tetragonal Sn₂AlMgSr in I-4m2, Nᵢ⁰, 45-atom cell by vdW-DF-C09 -> density of states within about 0.4 eV of the Fermi level 0.359 states/eV per atom